Simulation summary

CuGa6 (Cmcm) by r2SCAN => states at the Fermi level per eV per atom of its element (Cu 3d) 0.082, states at the Fermi level per eV per atom of its element (Ga 4s) 0.084, states at the Fermi level per eV per atom of its element (Ga 4p) 0.29
Ca3Ni2Sn3 (Cmcm) by r2SCAN => states at the Fermi level per eV per atom of its element (Ca 3d) 0.46, states at the Fermi level per eV per atom of its element (Ni 3d) 0.72, states at the Fermi level per eV per atom of its element (Sn 5s) 0.037, states at the Fermi level per eV per atom of its element (Sn 5p) 0.69